First-principles data

crystal & space group & system & functional & remark & result \\
\hline
the reaction AlI3* → AlI2* + I* on Al-terminated γ-TiAl(110) precovered with 8.8 CH3 per nm² & - & 1.37 nm² cell & harmonic transition-state theory on RPBE//rev-vdW-DF2 & the layer has a lower arrangement that the search missed; the barrier may be too high, as the path starts above the reactants' lowest state; the saddle has no imaginary mode on a rigid slab; the surface itself rearranges; the search may have missed a lower arrangement of the layer; may include a further rebuilding of the surface; the layer is metastable; may be too fast, as any rise to the separated fragments isn't counted & log10(sr) at 300 °C, with sr the reactive sticking coefficient without blocking by the layer -28.4 \\
amorphous In-Ga oxide (In:Ga = 1:2) & - & O atom (bonded to 2 In and 1 Ga; 2.36 Å from the defect) at an O vacancy with one H 2.7 Å away (charge -1; as H on metal; the missing O was bonded to 1 In and 2 Ga; the metals nearest to the vacant site are Ga at 0.8 Å, In at 2.3 Å, Ga at 2.8 Å, Ga at 3.2 Å and Ga at 3.5 Å) & DFT-r2SCAN & such values missed their lab check; a learned potential made the glass; metals trap two of the electrons, and in HSE06 such forms are almost never as stable as charge +1 & ¹⁷O QCC (C_Q) 3.74 MHz; η (EFG) 0.81 \\
gaseous TiCl(NMe2) & - & name: chloro(dimethylamido)titanium & G0W0@ωB97X-D3(BJ)//ωB97X-D3(BJ) & not checked against measurements & ionization energy of occupied level 7, counted from the highest, degenerate levels grouped 13.7 eV; ionization energy of occupied level 8, counted from the highest, degenerate levels grouped 14.4 eV; ionization energy of occupied level 9, counted from the highest, degenerate levels grouped 15.6 eV; ionization energy of occupied level 10, counted from the highest, degenerate levels grouped 16.0 eV; ionization energy of occupied level 11, counted from the highest, degenerate levels grouped 16.3 eV; ionization energy of occupied level 12, counted from the highest, degenerate levels grouped 20.3 eV \\
Nb_5/m-HfO2(-111) with 2.3 terminal OH/nm² and 2.3 bridging OH/nm² & - & unreacted with the surface & r2SCAN+rVV10 & this method missed its lab check; rests on an intact structure that is metastable against reacting with the surface; the flat form isn't level & energy difference between heaped or upright and flat-lying structures (former minus latter) -1.23 eV \\
c-Ge (Fd-3m) at a substitutional Se doping level of 3.4×10²⁰ cm⁻³ (atomic fraction 0.781%) & - & periodically doped with neutral impurities, r2SCAN cell parameters from before doping, excluding SOC, CB edge read at the L point & DFT-r2SCAN & not checked against measurements; its carriers are neither clearly free nor bound & doping-induced energy shift of the bottom level of the split CB edge manifold -0.548 eV; CB-edge spectral weight in the lowest split level 10 %; change in energy on doping of the second-lowest level arising from the conduction band edge splitting -0.017 eV; CB-edge spectral weight in the 2nd-lowest split level 74 %; energy shift upon doping of the third-lowest level of the split conduction band minimum 0.214 eV; spectral weight of the third-lowest level into which the conduction band edge splits 9 % \\
S added to a Ga dangling bond backed by two As and one O, near the interface between Al2O3 and the cation-terminated (001) face of In0.5Ga0.5As & - & 0.4 Å into the In0.5Ga0.5As from interface 1, its upper cation-terminated (001) face against Al2O3 & HISS & one site in one model; the site was built around H, so may be tight; a lower structure may be missing; the passivant also bonds to other atoms; not checked against measurements & passivation reaction energy (negative if exothermic) exchanging atoms with orthorhombic S8 (Fermi level at mid-gap of In0.5Ga0.5As) -0.66 eV; passivation reaction energy (negative if exothermic) from H2S, releasing H2 (Fermi level at mid-gap of In0.5Ga0.5As) -0.16 eV \\
Ni2Al3 & P-3m1 & D5_13, tensile loading in the [10-10] direction under uniaxial stress & RPBE & - & true stress at 15% elongation 16.2 GPa; true stress at 17.5% elongation 16.6 GPa; true stress at 20% elongation 16.4 GPa; true stress at 22.5% elongation 15.7 GPa \\
amorphous oxide of In and Ga in the atomic ratio 1:5 & - & Ga atom (bonded to 4 O; 3.50 Å from the defect) at interstitial H (charge -1; as a hydroxyl; nearest metals Ga at 2.2 Å, In at 2.6 Å, Ga at 2.8 Å, Ga at 2.8 Å and Ga at 3.1 Å) & HSE06 on r2SCAN geometries & such values missed their lab check; a learned potential made the glass; metals trap two of the electrons, and in HSE06 such forms are almost never as stable as charge +1; includes a lasting rearrangement of the glass & ⁷¹Ga quadrupolar coupling constant C_Q 21.5 MHz \\
(0001) face of beta-Si3N4 carrying 6.0 OH sites and 6.0 NH sites per nm² & - & band of the rock of CH3 bonded to Si (mixed with the antisymmetric Si-C stretch of CH3 bonded to Si; the 2nd highest in wavenumber of 3 such; 2 modes per cell) at the reacting site after the step O-H* + SiMe3(NMe2) → O-SiMe3* + HNMe2, cell area 1.5 nm² & r2SCAN+rVV10 & such values missed their lab check in r2SCAN+rVV10; the product may have lower forms & mean harmonic wavenumber weighted by IR intensity 764 cm-1; harmonic freq. (deuterated, H → D) 623 cm-1 \\
monoclinic ZrO2 & P21/c & interstitial O, net spin 1 μB at charge -1 and 0 μB at charge -2 & r2SCAN + one-dimensional multiphonon theory with HSE06 coupling & one charge is never the lowest (negative U); the host also self-traps holes; from an extrapolated curve; near or past the s-wave limit, so it only shows fast capture; such values missed their lab check badly, and real capture can be far faster & direct MPE hole capture cross section at room temperature (initial charge -2) 5.9e-14 cm² \\
the reaction SiCl2I* → SiClI* + Cl* on Sc/Si-terminated ScSi(010) (axes c < a < b) & - & - & RPBE//rev-vdW-DF2 & - & transition-state energy relative to the adsorbed reactant 0.11 eV \\
hydrogen-doped rutile GeO2 (P42/mnm), 1.04% O-site substitution, 7.5×10²⁰ cm⁻³ & - & neutral dopants on a regular lattice, r2SCAN cell of the dopant-free crystal, SOC off & DFT-r2SCAN & the same calculation in HSE06 missed its lab check & calculated shift in band-gap energy when the undoped host is given as many electrons, balanced by a uniform positive background charge 0.001 eV; increase in the absorption threshold energy on adding the same number of electrons to the undoped host in jellium 1.050 eV; conductivity effective mass of the undoped host with an equal electron concentration in jellium 0.412 m_e; bare free-carrier plasmon energy of the impurity-free host with the same number of added electrons in jellium 1.58 eV \\
N_O centre near the interface of Al2O3-capped GaN(0001) & - & a-Al2O3/GaN(0001) (Ga face) interface 1, site in the a-Al2O3 1.1 Å from the interface, 2 Al + 1 Ga neighbours & DFT-HSE06 & one site in one model; one charge is only metastable; the glass itself may hold the carrier; includes a wider rearrangement of the stack; not converged with the cell's size; this method missed its lab check & (+4/+3) charge transition level above the a-Al2O3 VBM 0.42 eV; conduction band minimum of amorphous Al2O3 minus the (+4/+3) charge transition level 5.02 eV \\
galena (PbS) & Fm-3m & S-site I & DD-RSH-CAM + a hydrogenic model with r2SCAN's band mass & spin-orbit coupling matters here, and is left out; this method missed its lab check & ε(+1/0) − Ev 0.59 eV; Ec − ε(+1/0) 0.00 eV \\
gas-phase dissociation AsMe2(OSiMe3) → AsMe2 + OSiMe3 & - & - & r2SCAN-D4//ωB97X-D3(BJ) & not checked against measurements & bond strength (BDE, 0 K) 3.53 eV \\
Si(001)-(2×1) surface terminated with hydrogen except at the reaction site & - & band of the antisymmetric deformation of GeH3 bonded to Ge (2 modes per cell) at the reacting site after the step GeH4(g) → GeH3* + H* (at the two atoms of one dimer (bare Ge and bare Ge)), cell area 2.4 nm² & DFT-PBEsol & not checked against measurements; the product may have lower forms & surface-normal component of the infrared intensity per cell 2.5 km/mol \\